Computed values

Calculations on the Ge_Al–Y_Al center in wurtzite aluminium nitride (charge 0, spin 1/2, about C1 symmetry, nucleus: Al with 4 N at 1.83 to 1.91 Å, 3.19 Å from the atom with the most spin) with PBEsol on HSE06 geometries (remark: this charge is never the stable one; the isotropic part lacks core polarization) yield an isotropic ²⁷Al HFCC of 14.7 MHz and a ²⁷Al dipolar hyperfine coupling b (A∥ = a_iso + 2b) of 1.25 MHz.
With DFT-HSE06, we obtain for Ru_Al in alpha-aluminum(III) oxide in R-3c (charge 0, spin 1/2, about C3 symmetry, nucleus: Al with 6 O at 1.84 to 2.02 Å, 2.67 Å from the atom with the most spin) (remark: the isotropic part lacks core polarization) an isotropic ²⁷Al HFCC of 1.76 MHz and a ²⁷Al dipolar hyperfine coupling b (A∥ = a_iso + 2b) of 0.89 MHz.